Compound & System & Method & Remark & Defect-induced initial-state ΔE$_B$(Ta 4f) for one atom at a distance of 1.8 Å from the defect center [eV] & Defect-induced initial-state ΔE$_B$(Al 2p) for one atom at a distance of 1.9 Å from the defect center [eV] & Defect-induced initial-state ΔE$_B$(Al 2p) for one atom at a distance of 2.1 Å from the defect center [eV] & Defect-induced initial-state ΔE$_B$(O 1s) for one atom at a distance of 2.7 Å from the defect center [eV] & Defect-induced initial-state ΔE$_B$(O 1s) for one atom at a distance of 2.8 Å from the defect center [eV] & Initial-state ΔBE(O 1s) due to the defect (single atom, lower ΔBE of 2 site types 2.9 Å from defect center) [eV] \\
\hline
TaN(001)/amorphous Al$_2$O$_3$/TaN(001) with an excess of 4.8 O atoms nm⁻² & C on O's site (2.1 Å into the amorphous Al2O3 from the electrode's outer plane; nearest its centre are C at 0.0 Å, Ta at 1.8 Å and Al at 1.9 Å) in a stack & PBEsol on r²SCAN geometries & atoms' shifts narrowly missed their lab check; one small model of the interface; the stack has a lower, rebuilt form & -1.64 & -0.71 & -0.13 & -0.33 & -0.13 & -0.01 \\